Relaxed structures from a DFT study of these cases:
- a layer of atomic O on the Si-terminated tetragonal MoSi2(112) surface; 9.7 O atoms/nm²
- subsurface interstitial O under the Si-terminated tetragonal MoSi2(112) surface
- inward diffusion of O at the Si-terminated tetragonal MoSi2(112) surface
- outward diffusion of O at the Si-terminated tetragonal MoSi2(112) surface
- the transition state for diffusion of O into the Si-terminated tetragonal MoSi2(112) surface

They can include metastable forms, forms that only their symmetry keeps from distorting, and reference structures, such as a clean host or a free molecule. Many lattices were held, and may come from another functional. Learned potentials proposed many of the starting structures, and made any amorphous part.

A slab (20 Mo, 8 O and 48 Si atoms), relaxed in rev-vdW-DF2 with the first 20 atoms held:
76
Lattice="9.0932 0 0 -4.5466 9.0856 0 0 0 24" pbc="T T F"
Si 2.273 3.452 5.5
Si 6.82 3.452 5.5
Si -2.273 7.995 5.5
Si 2.273 7.995 5.5
Si 0 2.289 6.172
Si 4.546 2.289 6.172
Si 0 6.832 6.172
Si 4.546 6.832 6.172
Mo 2.273 1.168 6.82
Mo 6.82 1.168 6.82
Mo -2.273 5.711 6.82
Mo 2.273 5.711 6.82
Si 0 0.047 7.468
Si 4.546 0.047 7.468
Si 0 4.59 7.468
Si 4.546 4.59 7.468
Si 2.273 3.426 8.141
Si 6.82 3.426 8.141
Si -2.273 7.969 8.141
Si 2.273 7.969 8.141
Mo 0 2.294 8.793
Mo 4.547 2.294 8.793
Mo 0 6.836 8.793
Mo 4.547 6.836 8.793
Si 2.273 1.161 9.395
Si 6.819 1.161 9.395
Si -2.274 5.703 9.395
Si 2.273 5.703 9.395
Si 0 0.004 10.112
Si 4.547 0.004 10.112
Si 0 4.547 10.112
Si 4.547 4.547 10.112
Mo 2.275 3.429 10.745
Mo 6.822 3.429 10.745
Mo -2.271 7.972 10.745
Mo 2.275 7.972 10.745
Si -0.003 2.304 11.406
Si 4.544 2.304 11.406
Si -0.003 6.847 11.406
Si 4.544 6.847 11.406
Si 2.265 1.15 12.049
Si 6.812 1.15 12.049
Si -2.281 5.693 12.049
Si 2.265 5.693 12.049
Mo 0.005 0.006 12.753
Mo 4.551 0.006 12.753
Mo 0.005 4.549 12.753
Mo 4.551 4.549 12.753
Si 2.263 3.433 13.361
Si 6.81 3.433 13.361
Si -2.284 7.975 13.361
Si 2.263 7.975 13.361
Si 0.024 2.235 14.005
Si 4.57 2.235 14.005
Si 0.024 6.778 14.005
Si 4.57 6.778 14.005
Mo 2.294 1.173 14.592
Mo 6.841 1.173 14.592
Mo -2.252 5.715 14.592
Mo 2.294 5.715 14.592
Si 0.35 0.164 15.64
Si 4.896 0.164 15.64
Si 0.35 4.707 15.64
Si 4.896 4.707 15.64
Si 2.364 3.176 15.98
Si 6.911 3.176 15.98
Si -2.182 7.719 15.98
Si 2.364 7.719 15.98
O 3.321 0.04 16.235
O 7.867 0.04 16.235
O -1.226 4.583 16.235
O 3.321 4.583 16.235
O 0.974 3.604 16.779
O 5.52 3.604 16.779
O -3.573 8.147 16.779
O 0.974 8.147 16.779

A slab (20 Mo, 8 O and 48 Si atoms), relaxed in rev-vdW-DF2 with the first 20 atoms held:
76
Lattice="9.0932 0 0 -4.5466 9.0856 0 0 0 24" pbc="T T F"
Si 2.273 3.452 5.5
Si 6.82 3.452 5.5
Si -2.273 7.995 5.5
Si 2.273 7.995 5.5
Si 0 2.289 6.172
Si 4.546 2.289 6.172
Si 0 6.832 6.172
Si 4.546 6.832 6.172
Mo 2.273 1.168 6.82
Mo 6.82 1.168 6.82
Mo -2.273 5.711 6.82
Mo 2.273 5.711 6.82
Si 0 0.047 7.468
Si 4.546 0.047 7.468
Si 0 4.59 7.468
Si 4.546 4.59 7.468
Si 2.273 3.426 8.141
Si 6.82 3.426 8.141
Si -2.273 7.969 8.141
Si 2.273 7.969 8.141
Mo -0.001 2.294 8.797
Mo 4.548 2.295 8.805
Mo -0.002 6.835 8.794
Mo 4.549 6.836 8.803
Si 2.272 1.165 9.388
Si 6.82 1.162 9.398
Si -2.272 5.696 9.391
Si 2.271 5.701 9.397
Si -0.002 0.006 10.097
Si 4.547 0.002 10.081
Si 4.547 4.541 10.126
Si 0 4.552 10.128
Mo -2.266 7.971 10.746
Mo 2.282 3.425 10.759
Mo 6.812 3.419 10.774
Mo 2.266 7.976 10.75
Si 0 2.305 11.387
Si 4.546 2.306 11.422
Si 0.006 6.846 11.402
Si 4.537 6.834 11.393
Si 2.272 1.157 12.019
Si -2.279 5.675 12.045
Si 6.822 1.158 12.072
Si 2.27 5.673 12.059
Mo 9.08 0.004 12.72
Mo -0.01 4.57 12.705
Mo 4.568 0.009 12.781
Mo 4.554 4.548 12.776
Si -2.292 7.953 13.3
Si 2.292 7.996 13.333
Si 2.238 3.436 13.464
Si 6.843 3.441 13.457
Si 0.013 2.241 13.936
Si -0.017 6.763 13.999
Si 4.566 6.779 13.967
Si 4.553 2.254 14.075
Mo 2.226 1.079 14.55
Mo 2.27 5.746 14.625
Mo -2.275 5.753 14.622
Mo 6.91 1.18 14.717
Si 4.61 0.122 15.282
Si 0.038 0.215 15.498
Si 3.992 4.552 15.814
Si -2.494 7.843 15.905
Si 2.59 7.822 15.874
Si 6.869 3.644 15.971
Si 0.632 4.778 16.062
Si 2.188 2.668 16.33
O 5.611 4.737 16.281
O -1.036 4.824 16.282
O -1.269 8.958 16.291
O 1.298 8.81 16.369
O 6.969 2.218 16.636
O -3.836 8.31 16.788
O 3.596 3.335 16.912
O 0.941 3.478 17.07

A slab (20 Mo, 8 O and 48 Si atoms), relaxed in rev-vdW-DF2 with the first 20 atoms held:
76
Lattice="9.0932 0 0 -4.5466 9.0856 0 0 0 24" pbc="T T F"
Si 2.273 3.452 5.5
Si 6.82 3.452 5.5
Si -2.273 7.995 5.5
Si 2.273 7.995 5.5
Si 0 2.289 6.172
Si 4.546 2.289 6.172
Si 0 6.832 6.172
Si 4.546 6.832 6.172
Mo 2.273 1.168 6.82
Mo 6.82 1.168 6.82
Mo -2.273 5.711 6.82
Mo 2.273 5.711 6.82
Si 0 0.047 7.468
Si 4.546 0.047 7.468
Si 0 4.59 7.468
Si 4.546 4.59 7.468
Si 2.273 3.426 8.141
Si 6.82 3.426 8.141
Si -2.273 7.969 8.141
Si 2.273 7.969 8.141
Mo 0.002 2.293 8.777
Mo 4.546 2.294 8.791
Mo 0.002 6.836 8.788
Mo 4.545 6.837 8.782
Si 2.273 1.156 9.4
Si 6.82 1.164 9.398
Si -2.275 5.705 9.406
Si 2.275 5.703 9.393
Si 0.001 0.016 10.111
Si 4.545 0.004 10.125
Si -0.003 4.543 10.082
Si 4.552 4.551 10.113
Mo 2.269 3.425 10.739
Mo 6.829 3.432 10.752
Mo -2.255 7.959 10.759
Mo 2.259 7.961 10.752
Si -0.009 2.31 11.398
Si 4.551 2.292 11.402
Si -0.012 6.838 11.404
Si 4.557 6.841 11.376
Si 2.276 5.694 12.041
Si 2.265 1.131 12.064
Si 6.811 1.162 12.05
Si -2.29 5.693 12.098
Mo 0.009 0.03 12.632
Mo 0.006 4.558 12.748
Mo 4.546 4.556 12.676
Mo -0.011 9.084 12.762
Si 2.313 3.393 13.279
Si 2.316 7.976 13.352
Si 6.761 3.449 13.45
Si -2.335 8.016 13.452
Si 4.601 6.772 13.928
Si -0.001 2.181 13.992
Si 4.564 2.205 14.013
Si 0.037 6.813 14.037
Mo 6.832 1.131 14.587
Mo 2.402 5.647 14.618
Mo 2.22 1.171 14.695
Mo -2.262 5.751 14.736
Si 0.263 4.671 15.21
Si 2.376 3.34 15.745
Si 4.975 0.179 15.814
Si 2.447 7.69 15.922
Si 5.274 4.509 16.119
Si -2.384 7.932 16.14
O 3.479 8.993 16.052
O -1.009 4.371 16.249
O 3.377 0.1 16.298
O 3.594 4.44 16.29
Si 7.404 2.754 16.445
Si 0.353 0.741 16.492
O 1.092 8.086 16.826
O 5.956 3.378 17.132
O -0.469 1.985 17.338
O -3.457 8.54 17.315

A slab (20 Mo, 8 O and 48 Si atoms), relaxed in rev-vdW-DF2 with the first 20 atoms held:
76
Lattice="9.0932 0 0 -4.5466 9.0856 0 0 0 24" pbc="T T F"
Si 2.273 3.452 5.5
Si 6.82 3.452 5.5
Si -2.273 7.995 5.5
Si 2.273 7.995 5.5
Si 0 2.289 6.172
Si 4.546 2.289 6.172
Si 0 6.832 6.172
Si 4.546 6.832 6.172
Mo 2.273 1.168 6.82
Mo 6.82 1.168 6.82
Mo -2.273 5.711 6.82
Mo 2.273 5.711 6.82
Si 0 0.047 7.468
Si 4.546 0.047 7.468
Si 0 4.59 7.468
Si 4.546 4.59 7.468
Si 2.273 3.426 8.141
Si 6.82 3.426 8.141
Si -2.273 7.969 8.141
Si 2.273 7.969 8.141
Mo 0.003 2.292 8.775
Mo 4.544 2.295 8.772
Mo 0 6.837 8.777
Mo 4.547 6.838 8.768
Si 2.272 1.155 9.402
Si 6.822 1.16 9.409
Si -2.273 5.701 9.407
Si 2.275 5.706 9.395
Si -0.002 0.019 10.131
Si 4.547 0.008 10.121
Si 0.001 4.542 10.094
Si 4.553 4.554 10.101
Mo 2.264 3.418 10.734
Mo 6.84 3.419 10.74
Mo -2.267 7.959 10.74
Mo 2.268 7.967 10.736
Si -0.008 2.305 11.431
Si 4.559 2.282 11.385
Si -0.006 6.838 11.403
Si 4.544 6.849 11.381
Si 2.274 5.713 12.026
Si 2.266 1.125 12.058
Si 6.807 1.143 12.101
Si -2.278 5.687 12.081
Mo 4.559 4.551 12.615
Mo 0.01 0.026 12.687
Mo 4.542 0.004 12.683
Mo -0.008 4.552 12.736
Si 2.343 3.399 13.289
Si 6.737 3.447 13.434
Si -2.312 7.954 13.408
Si 2.271 7.999 13.462
Si 4.567 6.714 13.934
Si 4.589 2.183 13.982
Si 0.041 6.747 14.03
Si 0.024 2.215 14.072
Mo 2.319 5.658 14.53
Mo 2.338 1.097 14.639
Mo 6.846 1.203 14.708
Mo -2.304 5.697 14.697
Si 0.267 4.51 15.29
Si 2.244 3.262 15.759
O 3.444 4.414 16.004
Si -2.055 7.757 16.034
Si 0.609 0.28 16.125
Si 6.703 3.341 16.115
Si 0.788 9.062 16.111
O 3.568 8.897 16.186
O -0.869 8.996 16.241
O -1.11 4.507 16.293
Si 2.869 7.276 16.413
Si 4.867 5.257 16.462
O 1.439 7.898 17.111
O -3.169 8.325 17.18
O 5.624 3.968 17.266
O 3.99 6.438 17.342

A slab (20 Mo, 8 O and 48 Si atoms), relaxed in rev-vdW-DF2 with the first 20 atoms held:
76
Lattice="9.0932 0 0 -4.5466 9.0856 0 0 0 24" pbc="T T F"
Si 2.273 3.452 5.5
Si 6.82 3.452 5.5
Si -2.273 7.995 5.5
Si 2.273 7.995 5.5
Si 0 2.289 6.172
Si 4.546 2.289 6.172
Si 0 6.832 6.172
Si 4.546 6.832 6.172
Mo 2.273 1.168 6.82
Mo 6.82 1.168 6.82
Mo -2.273 5.711 6.82
Mo 2.273 5.711 6.82
Si 0 0.047 7.468
Si 4.546 0.047 7.468
Si 0 4.59 7.468
Si 4.546 4.59 7.468
Si 2.273 3.426 8.141
Si 6.82 3.426 8.141
Si -2.273 7.969 8.141
Si 2.273 7.969 8.141
Mo 0.001 2.292 8.78
Mo 4.546 2.293 8.796
Mo 0.002 6.836 8.79
Mo 4.546 6.838 8.789
Si 2.273 1.157 9.405
Si 6.82 1.162 9.393
Si -2.274 5.706 9.406
Si 2.274 5.701 9.395
Si 0.006 0.011 10.11
Si 4.545 0.002 10.105
Si -0.005 4.546 10.084
Si 4.548 4.544 10.111
Mo 2.275 3.423 10.747
Mo 6.818 3.43 10.743
Mo 2.257 7.961 10.75
Mo -2.249 7.96 10.768
Si -0.006 2.303 11.39
Si 4.545 2.293 11.425
Si -0.008 6.846 11.426
Si 4.561 6.831 11.395
Si 6.818 1.158 12.033
Si 2.274 5.687 12.037
Si 2.263 1.128 12.095
Si -2.28 5.689 12.087
Mo 0.013 0.023 12.63
Mo 4.54 4.539 12.727
Mo 0.012 4.556 12.727
Mo 4.522 0.018 12.787
Si 2.29 3.405 13.311
Si 2.355 7.951 13.324
Si 6.803 3.433 13.407
Si -2.356 7.988 13.492
Si -0.014 2.175 13.973
Si 4.587 6.768 13.985
Si 4.554 2.235 14.102
Si 0.039 6.823 14.084
Mo 6.85 1.126 14.54
Mo 2.365 5.678 14.593
Mo 2.178 1.16 14.725
Mo -2.281 5.68 14.682
Si 0.195 4.671 15.211
Si 4.827 0.009 15.393
Si 5.03 4.285 15.708
Si 2.18 3.37 15.807
Si 2.236 7.82 15.826
O 3.418 9 16.123
O -1.131 4.375 16.183
O 3.424 4.494 16.255
O 3.506 0.237 16.445
Si 7.244 2.81 16.384
O -2.25 6.806 16.473
Si -2.462 8.38 16.463
Si 0.187 0.897 16.58
O 5.757 3.377 16.935
O -0.678 2.101 17.374
O -3.486 9.003 17.631

A slab (20 Mo, 8 O and 48 Si atoms), relaxed in rev-vdW-DF2 with the first 20 atoms held:
76
Lattice="9.0932 0 0 -4.5466 9.0856 0 0 0 24" pbc="T T F"
Si 2.273 3.452 5.5
Si 6.82 3.452 5.5
Si -2.273 7.995 5.5
Si 2.273 7.995 5.5
Si 0 2.289 6.172
Si 4.546 2.289 6.172
Si 0 6.832 6.172
Si 4.546 6.832 6.172
Mo 2.273 1.168 6.82
Mo 6.82 1.168 6.82
Mo -2.273 5.711 6.82
Mo 2.273 5.711 6.82
Si 0 0.047 7.468
Si 4.546 0.047 7.468
Si 0 4.59 7.468
Si 4.546 4.59 7.468
Si 2.273 3.426 8.141
Si 6.82 3.426 8.141
Si -2.273 7.969 8.141
Si 2.273 7.969 8.141
Mo 0.001 2.292 8.784
Mo 4.546 2.294 8.8
Mo 0.002 6.835 8.797
Mo 4.544 6.838 8.786
Si 2.27 1.159 9.404
Si 6.822 1.166 9.394
Si -2.276 5.708 9.408
Si 2.274 5.702 9.395
Si 0.004 0.016 10.109
Si 4.546 0.001 10.099
Si -0.004 4.538 10.076
Si 4.548 4.549 10.114
Mo 2.261 3.424 10.76
Mo 6.829 3.431 10.756
Mo -2.244 7.962 10.765
Mo 2.251 7.96 10.756
Si -0.006 2.316 11.405
Si 4.542 2.29 11.403
Si -0.012 6.839 11.419
Si 4.562 6.832 11.366
Si 6.821 1.163 12.036
Si 2.273 5.682 12.042
Si 2.263 1.14 12.091
Si -2.291 5.688 12.097
Mo 0.01 0.023 12.623
Mo 4.539 4.557 12.666
Mo 0.006 4.561 12.787
Mo -0.022 9.083 12.782
Si 2.364 7.943 13.314
Si 2.321 3.395 13.355
Si 6.735 3.435 13.428
Si -2.356 8.007 13.437
Si 4.572 6.774 13.918
Si -0.007 2.147 13.991
Si 4.565 2.2 14.042
Si 0.047 6.842 14.132
Mo 6.828 1.117 14.557
Mo 2.43 5.634 14.605
Mo 2.218 1.169 14.729
Mo -2.316 5.754 14.734
Si 0.007 4.641 15.191
Si 0.269 9.063 15.388
Si 2.231 7.785 15.8
Si 2.446 3.305 15.86
Si -2.443 7.917 16.131
O 3.397 8.986 16.055
O -1.231 4.311 16.236
Si 5.294 4.527 16.184
O 1.268 4.487 16.28
O 3.645 4.478 16.255
O -1.144 9.062 16.331
Si 0.286 0.734 16.482
Si 7.284 2.674 16.472
O 5.85 3.306 17.169
O -0.542 1.965 17.345
O -3.509 8.537 17.3

A slab (20 Mo, 8 O and 48 Si atoms), relaxed in rev-vdW-DF2 with the first 20 atoms held:
76
Lattice="9.0932 0 0 -4.5466 9.0856 0 0 0 24" pbc="T T F"
Si 2.273 3.452 5.5
Si 6.82 3.452 5.5
Si -2.273 7.995 5.5
Si 2.273 7.995 5.5
Si 0 2.289 6.172
Si 4.546 2.289 6.172
Si 0 6.832 6.172
Si 4.546 6.832 6.172
Mo 2.273 1.168 6.82
Mo 6.82 1.168 6.82
Mo -2.273 5.711 6.82
Mo 2.273 5.711 6.82
Si 0 0.047 7.468
Si 4.546 0.047 7.468
Si 0 4.59 7.468
Si 4.546 4.59 7.468
Si 2.273 3.426 8.141
Si 6.82 3.426 8.141
Si -2.273 7.969 8.141
Si 2.273 7.969 8.141
Mo -0.001 2.297 8.772
Mo 4.547 2.298 8.776
Mo 0 6.832 8.774
Mo 4.547 6.834 8.779
Si 2.272 1.157 9.406
Si 6.823 1.164 9.4
Si -2.275 5.703 9.411
Si 2.277 5.697 9.401
Si 0.006 0.01 10.108
Si 4.547 0.001 10.084
Si -0.002 4.549 10.116
Si 4.55 4.555 10.132
Mo 2.277 3.412 10.742
Mo -2.261 7.967 10.737
Mo 2.263 7.965 10.717
Mo 6.818 3.422 10.76
Si 0.001 2.295 11.403
Si 4.543 2.302 11.404
Si -0.008 6.843 11.391
Si 4.554 6.832 11.43
Si 2.28 5.68 12.043
Si 2.277 1.122 12.084
Si 6.83 1.159 12.052
Si -2.285 5.705 12.104
Mo -0.001 0.009 12.629
Mo 4.57 0.022 12.709
Mo 4.542 4.542 12.711
Mo 0.003 4.555 12.702
Si 2.363 7.953 13.296
Si 2.2 3.413 13.368
Si 6.823 3.444 13.462
Si -2.398 8.005 13.49
Si -0.016 6.809 13.921
Si 0.071 2.162 13.974
Si 4.603 2.225 14.015
Si 4.59 6.636 14.139
Mo 6.892 1.098 14.61
Mo 2.225 5.689 14.576
Mo 2.313 1.166 14.689
Mo -2.176 5.722 14.67
Si 0.27 9.057 15.195
Si 0.06 4.927 15.519
Si 3.257 3.653 15.699
Si 2.503 7.762 15.758
Si -2.278 7.682 16.132
O 3.565 9.03 16.062
O 6.952 2.481 16.237
O -1.043 8.919 16.243
Si 6.163 4.112 16.541
Si 0.537 0.598 16.598
O 0.233 3.804 16.741
O 4.562 3.707 16.765
O -3.333 8.299 17.272
Si -0.962 2.883 17.385
O -0.15 1.542 17.843
O 7.033 3.929 18.052

A slab (20 Mo, 8 O and 48 Si atoms), relaxed in rev-vdW-DF2 with the first 20 atoms held:
76
Lattice="9.0932 0 0 -4.5466 9.0856 0 0 0 24" pbc="T T F"
Si 2.273 3.452 5.5
Si 6.82 3.452 5.5
Si -2.273 7.995 5.5
Si 2.273 7.995 5.5
Si 0 2.289 6.172
Si 4.546 2.289 6.172
Si 0 6.832 6.172
Si 4.546 6.832 6.172
Mo 2.273 1.168 6.82
Mo 6.82 1.168 6.82
Mo -2.273 5.711 6.82
Mo 2.273 5.711 6.82
Si 0 0.047 7.468
Si 4.546 0.047 7.468
Si 0 4.59 7.468
Si 4.546 4.59 7.468
Si 2.273 3.426 8.141
Si 6.82 3.426 8.141
Si -2.273 7.969 8.141
Si 2.273 7.969 8.141
Mo 0 2.291 8.783
Mo 4.546 2.293 8.786
Mo 0.001 6.836 8.791
Mo 4.546 6.839 8.785
Si 2.269 1.157 9.406
Si 6.826 1.162 9.405
Si -2.272 5.706 9.407
Si 2.27 5.706 9.401
Si -0.001 0.013 10.119
Si 0.001 4.543 10.088
Si 4.544 4.558 10.1
Si -0.002 9.077 10.096
Mo 2.261 3.42 10.746
Mo 6.833 3.426 10.749
Mo -2.247 7.958 10.768
Mo 2.249 7.966 10.762
Si 4.562 2.28 11.347
Si -0.01 2.299 11.408
Si -0.008 6.842 11.429
Si 4.553 6.837 11.382
Si 2.256 1.124 12.075
Si 6.817 1.164 12.086
Si -2.296 5.681 12.105
Si 2.283 5.698 12.059
Mo 0.005 0.017 12.646
Mo 4.528 4.537 12.629
Mo 4.538 0.02 12.778
Mo 0.011 4.566 12.754
Si 2.292 3.386 13.321
Si 6.777 3.438 13.384
Si -2.366 7.947 13.447
Si 2.374 7.978 13.364
Si 4.417 2.26 13.925
Si -0.027 2.167 14.041
Si 4.6 6.724 13.971
Si -0.007 6.731 14.12
Mo 6.79 1.2 14.641
Mo 2.421 5.638 14.624
Mo 2.159 1.083 14.67
Mo -2.312 5.636 14.726
Si 0.344 4.506 15.226
Si 0.24 8.805 15.304
O 5.036 2.412 15.516
Si 2.328 3.267 15.824
Si 2.276 7.762 15.886
Si 5.276 4.03 16.137
Si -2.45 7.823 16.123
O 3.34 9.037 16.19
O -0.936 4.424 16.291
O -1.144 9.002 16.256
O 3.577 4.321 16.373
Si 0.33 0.67 16.506
Si 7.574 2.814 16.615
O -3.485 8.469 17.311
O -0.326 1.964 17.424
O 6.206 3.377 17.415

A slab (20 Mo, 8 O and 48 Si atoms), relaxed in rev-vdW-DF2 with the first 20 atoms held:
76
Lattice="9.0932 0 0 -4.5466 9.0856 0 0 0 24" pbc="T T F"
Si 2.273 3.452 5.5
Si 6.82 3.452 5.5
Si -2.273 7.995 5.5
Si 2.273 7.995 5.5
Si 0 2.289 6.172
Si 4.546 2.289 6.172
Si 0 6.832 6.172
Si 4.546 6.832 6.172
Mo 2.273 1.168 6.82
Mo 6.82 1.168 6.82
Mo -2.273 5.711 6.82
Mo 2.273 5.711 6.82
Si 0 0.047 7.468
Si 4.546 0.047 7.468
Si 0 4.59 7.468
Si 4.546 4.59 7.468
Si 2.273 3.426 8.141
Si 6.82 3.426 8.141
Si -2.273 7.969 8.141
Si 2.273 7.969 8.141
Mo 0.004 2.294 8.773
Mo 4.544 2.298 8.778
Mo 0.001 6.834 8.775
Mo 4.546 6.835 8.784
Si 2.273 1.158 9.402
Si 6.823 1.164 9.403
Si -2.278 5.699 9.411
Si 2.277 5.698 9.398
Si 0.005 0.013 10.106
Si 4.548 0.006 10.091
Si -0.007 4.545 10.106
Si 4.547 4.548 10.134
Mo 2.281 3.416 10.748
Mo 6.807 3.422 10.747
Mo -2.261 7.963 10.736
Mo 2.268 7.964 10.718
Si -0.016 2.298 11.405
Si 4.552 2.311 11.428
Si -0.001 6.838 11.401
Si 4.55 6.842 11.444
Si 2.272 5.668 12.04
Si 2.279 1.138 12.06
Si 6.821 1.156 12.054
Si -2.283 5.665 12.09
Mo 0.011 0.015 12.632
Mo 4.539 0.019 12.706
Mo -0.027 4.552 12.68
Mo 4.568 4.536 12.774
Si 2.373 7.95 13.296
Si 2.159 3.365 13.37
Si -2.325 7.976 13.363
Si 6.846 3.439 13.605
Si 4.644 2.198 14.046
Si 0 6.828 13.97
Si -0.022 2.208 14.078
Si 4.594 6.69 14.159
Mo 2.208 5.676 14.533
Mo 6.851 1.013 14.599
Mo 2.271 1.072 14.622
Mo -2.155 5.764 14.688
Si 4.796 0.018 15.256
Si 3.614 3.965 15.432
Si 0.077 4.751 15.394
Si 2.609 7.784 15.795
O -3.542 8.945 15.838
O 0.178 3.019 15.868
O -1.094 8.946 16.245
Si -2.329 7.68 16.31
Si 6.276 4.24 16.424
Si 7.98 2.061 16.623
O 4.696 3.803 16.699
O 3.451 7.843 17.251
Si -4.316 8.797 17.345
O 7.16 3.275 17.441
O -0.223 1.212 17.792
O -3.028 7.894 17.877

A slab (20 Mo, 8 O and 48 Si atoms), relaxed in rev-vdW-DF2 with the first 20 atoms held:
76
Lattice="9.0932 0 0 -4.5466 9.0856 0 0 0 24" pbc="T T F"
Si 2.273 3.452 5.5
Si 6.82 3.452 5.5
Si -2.273 7.995 5.5
Si 2.273 7.995 5.5
Si 0 2.289 6.172
Si 4.546 2.289 6.172
Si 0 6.832 6.172
Si 4.546 6.832 6.172
Mo 2.273 1.168 6.82
Mo 6.82 1.168 6.82
Mo -2.273 5.711 6.82
Mo 2.273 5.711 6.82
Si 0 0.047 7.468
Si 4.546 0.047 7.468
Si 0 4.59 7.468
Si 4.546 4.59 7.468
Si 2.273 3.426 8.141
Si 6.82 3.426 8.141
Si -2.273 7.969 8.141
Si 2.273 7.969 8.141
Mo 0.002 2.291 8.816
Mo 4.54 2.29 8.813
Mo 0.003 6.841 8.791
Mo 4.538 6.836 8.783
Si 2.272 1.158 9.413
Si 6.832 1.153 9.399
Si -2.278 5.709 9.399
Si 2.275 5.695 9.395
Si 4.547 4.55 10.116
Si 0.006 4.581 10.085
Si -0.003 9.082 10.102
Si 4.541 9.068 10.099
Mo 6.759 3.439 10.667
Mo 2.281 7.947 10.736
Mo 2.248 3.413 10.783
Mo -2.257 7.961 10.767
Si 0.066 2.176 11.394
Si 4.551 2.273 11.434
Si 4.57 6.825 11.393
Si 0.008 6.868 11.43
Si 6.73 1.026 12.043
Si 2.311 5.706 12.047
Si 2.294 1.111 12.116
Si -2.29 5.728 12.115
O -1.105 3.194 12.368
Mo 0.015 0.012 12.651
Mo 4.586 4.518 12.7
Mo 0.118 4.764 12.773
Mo -0.027 9.07 12.783
Si 2.328 3.37 13.347
Si 2.364 7.927 13.357
Si -2.361 7.946 13.454
Si 6.657 3.374 13.656
Si 4.571 6.719 14.002
Si 4.543 2.162 14.096
Si 0.031 6.789 14.195
Si 0.085 1.966 14.357
Mo 6.82 1.1 14.619
Mo 2.352 5.631 14.601
Mo 2.309 1.068 14.723
Mo -2.289 5.682 14.746
Si 0.27 4.321 15.258
Si 0.258 8.995 15.374
Si 2.298 3.249 15.857
Si 2.15 7.684 15.881
Si -2.429 7.867 16.135
Si 5.186 4.483 16.159
O 3.289 8.897 16.196
O -1.063 4.339 16.311
O 3.508 4.44 16.307
O -1.131 9.012 16.352
Si 7.312 2.742 16.531
Si 0.161 0.671 16.559
O 5.86 3.362 17.196
O -3.508 8.524 17.287
O -0.593 1.925 17.447

A slab (20 Mo, 8 O and 48 Si atoms), relaxed in rev-vdW-DF2 with the first 20 atoms held:
76
Lattice="9.0932 0 0 -4.5466 9.0856 0 0 0 24" pbc="T T F"
Si 2.273 3.452 5.5
Si 6.82 3.452 5.5
Si -2.273 7.995 5.5
Si 2.273 7.995 5.5
Si 0 2.289 6.172
Si 4.546 2.289 6.172
Si 0 6.832 6.172
Si 4.546 6.832 6.172
Mo 2.273 1.168 6.82
Mo 6.82 1.168 6.82
Mo -2.273 5.711 6.82
Mo 2.273 5.711 6.82
Si 0 0.047 7.468
Si 4.546 0.047 7.468
Si 0 4.59 7.468
Si 4.546 4.59 7.468
Si 2.273 3.426 8.141
Si 6.82 3.426 8.141
Si -2.273 7.969 8.141
Si 2.273 7.969 8.141
Mo 0.003 2.298 8.767
Mo 4.545 2.295 8.788
Mo 0.001 6.828 8.783
Mo 4.545 6.831 8.772
Si 2.277 1.158 9.408
Si 6.817 1.165 9.404
Si -2.273 5.703 9.414
Si 2.273 5.7 9.403
Si 4.548 0.002 10.099
Si -0.004 4.531 10.131
Si 4.55 4.549 10.112
Si 4.548 9.059 10.093
Mo 6.814 3.434 10.745
Mo -2.253 7.968 10.743
Mo 2.262 7.968 10.729
Mo 2.278 3.423 10.751
Si -0.005 2.171 11.329
Si 4.557 2.272 11.411
Si 4.564 6.814 11.39
Si -0.009 6.884 11.401
Si 2.239 1.121 12.108
Si 6.847 1.163 12.082
Si -2.267 5.696 12.116
Si 2.266 5.712 12.06
Mo 4.554 8.978 12.623
Mo 4.547 4.552 12.666
Mo 0.02 4.751 12.735
Mo 4.535 0.011 12.765
O -0.043 2.749 12.955
Si 2.444 3.374 13.322
Si 2.335 7.949 13.33
Si -2.363 7.949 13.448
Si 6.654 3.429 13.483
Si 4.562 6.731 13.98
Si 4.572 2.176 14.09
Si 0.006 6.78 14.194
Si 0.06 1.999 14.462
Mo 6.813 1.106 14.637
Mo 2.335 5.613 14.626
Mo 2.301 1.086 14.725
Mo -2.309 5.697 14.764
Si 0.212 4.354 15.284
Si 0.228 9.006 15.345
Si 2.285 3.295 15.787
Si 2.163 7.722 15.807
Si -2.444 7.852 16.133
Si 5.202 4.491 16.192
O 3.285 8.904 16.236
O 3.525 4.441 16.302
O -1.151 9.005 16.341
O -1.1 4.376 16.362
Si 7.32 2.752 16.542
Si 0.172 0.648 16.611
O 5.858 3.353 17.218
O -3.503 8.492 17.318
O -0.578 1.929 17.461
